Calculated properties

## I loss from adsorbed AlI<sub>3</sub> to give AlI<sub>2</sub>* and I* on the Al/Ni termination of NiAl(110) after preadsorption of 3.2 CH<sub>2</sub>CHCH<sub>2</sub>/nm², slab cell with a surface area of 0.94 nm²
harmonic transition-state theory on optB88-vdW//rev-vdW-DF2 results
remark: the same calculation in rev-vdW-DF2 missed its lab check on clean surfaces' barriers; the layer rearranges into a higher form than its reference, and a lower one may exist; the surface itself rearranges; may be too fast, as any rise to the separated fragments isn't counted
log10 of the forward rate constant in s⁻¹ (200 °C): 8.2
log10 of the forward rate constant in s⁻¹ (300 °C): 8.9
log10 of the forward rate constant in s⁻¹ (400 °C): 9.4

## monoclinic hafnium oxide, defect pair of a carbon dopant on an oxygen site and a silicon dopant on a hafnium site, charge -1, spin 1/2, on the O site with 4 Hf at a mean 2.20 Å, about C1 symmetry, nucleus: O with 1 Si at 1.66 Å and 2 Hf at 2.06 to 2.14 Å, 2.74 Å from the atom with the most spin
HSE06 results
remark: this charge is never the stable one
net p spin on the atom (in its PAW sphere): 0.009 electrons

## zinc oxide, phosphorus dopant on an oxygen site, M<sub>tot</sub> = 0 μ_B at q = +5, M<sub>tot</sub> = 1 μ_B at q = +4, metastable state at q = +5
DD-r2SCAN results
remark: it has rearranged away from the named sites; the same atoms are lower as another defect; one charge is never the lowest (negative U); an unsure charge correction
transition level above valence band (+5/+4): 1.66 eV
transition level below conduction band (+5/+4): 1.68 eV

## amorphous 1:1:2 indium-gallium-zinc oxide, Zn atom (bonded to 4 O; 2.90 Å from the defect) at interstitial H (charge +1; as a hydroxyl; nearest metals Ga at 2.5 Å, In at 2.7 Å, Zn at 2.7 Å, Zn at 2.7 Å and Zn at 2.9 Å)
HSE06 on r2SCAN geometries results
remark: such values missed their lab check; a learned potential made the glass
quadrupole coupling C_Q of ⁶⁷Zn: 28.2 MHz

## step Al(CH<sub>2</sub>CHCH<sub>2</sub>)* → Al* + CH<sub>2</sub>CHCH<sub>2</sub>* on the Al-terminated Ni<sub>2</sub>Al<sub>3</sub>(10-11) face
r2SCAN+rVV10//rev-vdW-DF2 results
remark: this method puts whole depositions too far uphill
reaction energy (each species adsorbed separately): -0.66 eV

## clean β-Si<sub>3</sub>N<sub>4</sub> (0001) surface after reconstruction, one impact of a neutral 15 eV Ar atom, θ<sub>in</sub> = 0°, aimed 0.1 Å from the topmost atom, here N, along a line 0.10 Å from N in the top level and 1.47 Å from Si 0.6 Å below the top level, surface at 0 K, at peak projectile force
r2SCAN+rVV10 on r2SCAN geometries results
remark: not checked against measurements; one trajectory, not a mean
potential energy (relative to the slab at rest and the projectile far away): 5.86 eV

## amorphous Ta<sub>2</sub>N with one added Si atom, initially placed in the largest voids and relaxed, averaged over sites
PBEsol on r2SCAN geometries results
remark: the same calculation in r2SCAN missed its lab check; a learned potential made the glass; the glass settled further at some sites; an estimate, as the glass settled further at some sites; single hops understate the barrier to diffusion
solution energy at the easiest hop's saddle (against bulk Si): 1.56 eV

## Ca-substituted wurtzite ZnO (50% cation-site substitution), 0 GPa, Zn<sub>24</sub>Ca<sub>24</sub>O<sub>48</sub> quasirandom supercell, single configuration
r2SCAN+rVV10 results
remark: not checked against measurements
longitudinal sound speed along c at open circuit: 5.90 km/s

## the gas-phase protolysis MoCl4 + CH3SH → Mo(CH3S)Cl3 + HCl
transition-state theory with Eckart tunneling on ωB97M-V//ωB97X-D3(BJ) results
remark: this method missed its lab check on rates
log10 of the rate constant in cm³ molecule⁻¹ s⁻¹ (100 °C, high-pressure limit): -18.0
log10 of the rate constant in cm³ molecule⁻¹ s⁻¹ (200 °C, high-pressure limit): -17.1
log10 of the rate constant in cm³ molecule⁻¹ s⁻¹ (300 °C, high-pressure limit): -16.5
log10 of the rate constant in cm³ molecule⁻¹ s⁻¹ (400 °C, high-pressure limit): -16.0

## the reaction ZrCp2Cl2* → ZrCp2Cl* + Cl* on Al-terminated D023-ZrAl3(110)
harmonic transition-state theory on RPBE//rev-vdW-DF2 results
remark: the barrier may be too low, as DFT didn't follow the whole path
log10 of the forward rate constant in s⁻¹ (200 °C): 2.8
log10 of the forward rate constant in s⁻¹ (300 °C): 4.4
log10 of the forward rate constant in s⁻¹ (400 °C): 5.5
log10 of the backward rate constant in s⁻¹ (300 °C, per site at unit coverages): 1.8
log10 of the reaction probability per collision from the gas (300 °C): -13.3

## subsurface sulfur occupying an interstitial position in Si-terminated IrSi(011), axes b < a < c, 1.3 S atoms/nm², most stable site 2.15 to 4.3 Å deep
rev-vdW-DF2 results
remark: a whole plane shifted sideways, so it may depend on the slab's size
height of S above the clean surface's top atoms: -4.39 Å
distance from S to the nearest Si: 2.09 Å
distance from S to the nearest Ir: 2.22 Å
Bader charge of S: -0.63 e

## silicon carbodiimide nitride in Aea2, #41, copper dopant on a silicon site
G0W0 from r2SCAN + r2SCAN relaxation energies results
remark: less sure for a partly filled d or f shell; an unsure finite-size correction; the carriers may be the host's own; a charge may not be stable; the host's gap may be too narrow; not converged with the cell's size; not checked against measurements
transition level above valence band (-2/-3): 5.83 eV